## LaRhGa (space group P4/nmm)
r2SCAN meta-GGA results
mean La Bader volume: 26.1 Å^3
mean Rh Bader volume: 19.6 Å^3
mean Ga Bader volume: 21.8 Å^3

## RbCuVTe3 (space group P21/m)
r²SCAN+rVV10 results
Te 5s electron count per atom (filled states): 1.8
mean energy of the filled tellurium 5s states measured from the valence band edge: -11.00 eV
Te 5p electron count per atom (filled states): 4.7
mean energy of the filled tellurium 5p states measured from the valence band edge: -2.53 eV

## Sr4Sb2O (space group P21/m)
HSE06 hybrid DFT results
calculated direct gap Eg^dir: 1.10 eV
calculated fundamental gap including spin–orbit effects: 0.98 eV
calculated direct band gap with SOC: 0.98 eV

## Ba3Ag2P4 (space group C2/m)
r²SCAN+rVV10 results
electronic DOS at the Fermi energy: 0.36 per eV per atom

## Mo2CrFe3 (space group R-3m)
r2SCAN meta-GGA results
heat of formation: 0.20 eV/atom

## LaGaP (space group C2/m)
r²SCAN+rVV10 results
reflectance at 450 nm: 34 %
reflectance at 550 nm: 28 %
reflectance at 633 nm: 26 %
reflectance at 650 nm: 28 %

## Ag3BiS3 (space group R-3)
r2SCAN meta-GGA results
heat of formation: -0.18 eV/atom

## Pt3B (space group P2221)
r2SCAN meta-GGA results
calculated fundamental gap including spin–orbit effects: 0.00 eV

## Ti5ZnAl3 (space group P63/mcm)
r2SCAN meta-GGA results
Ti-3d N(EF) per eV per Ti atom: 0.90
Zn-3d N(EF) per eV per Zn atom: 0.008
Al-3p N(EF) per eV per Al atom: 0.14

## Zr3Te (space group P21/m)
r2SCAN meta-GGA results
density of states at the Fermi level with spin-orbit coupling: 0.78 per eV per atom

## Cs2Co3RhF12 (space group C2/m)
HSE06 hybrid DFT results
calculated direct gap Eg^dir: 1.25 eV

## Tl2SrV2O7 (space group R32)
r2SCAN meta-GGA results
atomic volume: 18.1 Å³/atom

## Pd(NO3)2·2H2O (space group P21/c)
r²SCAN+rVV10 results
Pd 4d electron count per atom (filled states): 8.6
mean energy of the filled palladium 4d states measured from the valence band edge: -1.45 eV
N 2p electron count per atom (filled states): 1.8
mean energy of the filled nitrogen 2p states measured from the valence band edge: -8.66 eV
H 1s electron count per atom (filled states): 0.4
mean energy of the filled hydrogen 1s states measured from the valence band edge: -8.27 eV

## CoPd6Zn (space group P4/mmm)
r2SCAN meta-GGA results
logarithmic volume derivative of the magnetic moment: 0.55
bulk modulus: 172 GPa

## Ta10Ga6C (space group P-31m)
r2SCAN meta-GGA results
K0: 206 GPa

## Rb2Fe4O7 (space group P-31m)
r2SCAN meta-GGA results
AFM–PM transition temperature TN: 912 K
magnetic ordering temperature in the mean-field approximation: 1260 K
paramagnetic Curie temperature θp: -1180 K
width of the magnon spectrum: 165 meV
maximum magnon velocity: 39 km s⁻¹